| Formula | System | Theory | Remark | Result |
|---|---|---|---|---|
| amorphous InGaZnO4 | O atom (neighbours Ga at 1.91 Å (which has 5 O), Zn at 2.01 Å (4 O), In at 2.18 Å (6 O); 2.69 Å from the defect) at an O vacancy with one H 2.7 Å away (charge 0; as H on metal; the missing O was bonded to 1 In, 1 Ga and 1 Zn; the metals nearest to the vacant site are In at 2.0 Å, Zn at 2.1 Å, Zn at 2.3 Å, Zn at 3.1 Å and In at 3.2 Å) | HSE06 on r2SCAN geometries | a learned potential made the glass; the structure isn't a minimum in HSE06; it may ionize in a larger cell; this form is never the stable one in HSE06 | spin-up minus spin-down s-electron count in the atomic PAW sphere 0.011 electrons; l = 1 projected spin population in the atom's PAW augmentation sphere 0.039 electrons |
| a-Ga-Zn-O (cation ratio Ga:Zn = 1:2) | H atom (neighbours Zn at 1.65 Å (which has 3 O), Zn at 1.71 Å (3 O); nearest O at 2.91 and 2.96 Å) at an O vacancy holding one H (charge 0; as H on metal; the missing O was bonded to 1 Ga and 2 Zn; nearest metals Zn at 1.7 Å, Ga at 1.9 Å, Zn at 2.3 Å, Zn at 3.2 Å and Zn at 3.4 Å) | LAK on r2SCAN geometries | a learned potential made the glass; it may ionize in a larger cell; this form is never the stable one in HSE06 | spin-up minus spin-down s-electron count in the atomic PAW sphere 0.041 electrons |
| amorphous oxide with a metal composition of In:Ga:Zn = 1:3:6 | In atom (neighbours O at 2.02, 2.11, 2.19 and 2.22 Å; H at 1.86 Å; nearest metal Zn at 2.85 Å; 1.86 Å from the defect) at an O vacancy holding one H (charge 0; as H on metal; the missing O was bonded to 1 In, 1 Ga and 1 Zn; nearest metals Ga at 2.1 Å, Zn at 2.2 Å, In at 2.2 Å, Zn at 3.3 Å and Zn at 3.5 Å) | HSE06 on r2SCAN geometries | a learned potential made the glass; it may ionize in a larger cell; this form is never the stable one in HSE06 | spin-up minus spin-down s-electron count in the atomic PAW sphere 0.007 electrons; l = 1 projected spin population in the atom's PAW augmentation sphere 0.006 electrons; net spin of d character in the atom's projector augmented-wave sphere 0.002 electrons |
| a-In-Ga-O (cation ratio In:Ga = 2:1) | In atom (neighbours O at 2.12, 2.14, 2.17, 2.23, 2.23 and 2.43 Å; nearest metal Ga at 3.13 Å; 4.7 Å from the defect) at an O vacancy (charge +1; the missing O was bonded to 2 In and 1 Ga; nearest metals Ga at 1.8 Å, In at 2.1 Å, In at 2.3 Å, In at 3.2 Å and Ga at 3.3 Å) | LAK on r2SCAN geometries | a learned potential made the glass; the structure isn't a minimum in HSE06; it may ionize in a larger cell; this form is never the stable one in HSE06 | spin-up minus spin-down s-electron count in the atomic PAW sphere 0.005 electrons; l = 1 projected spin population in the atom's PAW augmentation sphere 0.001 electrons; net spin of d character in the atom's projector augmented-wave sphere 0.000 electrons |
| a-Ga-Zn-O (cation ratio Ga:Zn = 2:1) | Zn atom (neighbours O at 1.93, 1.95 and 1.96 Å; nearest metal Zn at 2.86 Å; 1.76 Å from the defect) at an O vacancy (charge +1; the missing O was bonded to 2 Ga and 2 Zn; nearest metals Zn at 1.8 Å, Zn at 1.8 Å, Ga at 2.1 Å, Ga at 2.4 Å and Ga at 3.5 Å) | HSE06 on r2SCAN geometries | a learned potential made the glass; this form is never the stable one in HSE06 | spin-up minus spin-down s-electron count in the atomic PAW sphere 0.025 electrons; l = 1 projected spin population in the atom's PAW augmentation sphere 0.026 electrons; net spin of d character in the atom's projector augmented-wave sphere 0.013 electrons |